Task: estimate the RPBE-D3//r²SCAN+rVV10 result for GaMe3 adsorbed on dried amorphous SiO2, with strained, exposed Si and 1.4 free OH per nm² (coverage 0.69 per nm², intact) (remark: the same calculation in r2SCAN+rVV10 missed its lab check; one small patch, and a learned potential made the glass; the surface is metastable, as it has a lower form; at best metastable, as a reacted form is lower in r2SCAN+rVV10).
Answer: binding energy to the surface (negative if bound) -0.56 eV